First-principles data

When ordered Cd0.8Zn0.2Te [R3m] is calculated with PET-MAD-S 1.6 (machine-learned potential), the elastic constant C44 is 10.87 GPa, the Poisson's ratio (Hill average) is 0.346, the longitudinal speed of sound in a polycrystal is 3.179 km/s, the transverse speed of sound in a polycrystal is 1.541 km/s and the elastic Debye temperature is 159.5 K.
We ran SevenNet-0+D3(BJ) (machine-learned potential) on CdI2-type MgBr2 and found that its elastic constant C44 is 3.67 GPa and its Poisson's ratio (Hill average) is 0.268.